First-principles data

LDA run on rutile TiO2:Ga (3 Ga_Ti + 1 Ga_i per 16 f.u.), lowest arrangement found, stress-free, space group P1, the ideal rutile cell's axes a ≤ b, single domain at 0 K and fixed strain (remark: the same calculation in r2SCAN+rVV10 missed its lab check; the rutile cell can't hold a distortion that may lower it; undoped rutile TiO2 comes out much too soft) finished: average static permittivity ⟨εs⟩ = 45.0, a-axis static dielectric constant = 44.7, static κ along the b axis = 38.2, total (ionic + electronic) dielectric constant in the c direction = 52.2